oxygen chemisorbed on a one-atom-thick cobalt overlayer on the (111) face of nickel at +1 percent strain by RPA (VASP, k points: 20) => adsorption energy of oxygen at a coverage of 1/4 ML -2.59 eV
fluorine migrating in charge state -1 along Si⁰-Si²⁺-O (entry 22, with 2.35 Å Si-Si bond and 142° Si-O-Si angle) at the model B interface between (001) silicon and SiO2 by HSE06 => migration barrier E_m 1.46 eV